Computed values

| Crystal | Symmetry | Theory | Result |
|---|---|---|---|
| LaPdIn6 | P4/mmm, #123 | r2SCAN | interband imaginary permittivity ε″ at 3 eV 15; interband imaginary permittivity ε″ at 5 eV 4.7 |
| Ba3PtAu | C2/m, #12 | r2SCAN | interband imaginary permittivity ε″ at 3 eV 6.9; interband imaginary permittivity ε″ at 5 eV 4.9 |
| CaMg4Sn5 | P4/mmm, #123 | r2SCAN | interband imaginary permittivity ε″ at 0.5 eV 120; interband imaginary permittivity ε″ at 0.75 eV 52; interband imaginary permittivity ε″ at 1 eV 20; interband imaginary permittivity ε″ at 1.25 eV 11; interband imaginary permittivity ε″ at 1.5 eV 7.1; interband imaginary permittivity ε″ at 2 eV 5.0 |
| Ca3IrIn | Fmmm, #69 | r2SCAN | interband imaginary permittivity ε″ at 0.5 eV 49; interband imaginary permittivity ε″ at 0.75 eV 25; interband imaginary permittivity ε″ at 1 eV 19; interband imaginary permittivity ε″ at 1.25 eV 20; interband imaginary permittivity ε″ at 1.5 eV 22; interband imaginary permittivity ε″ at 2 eV 13 |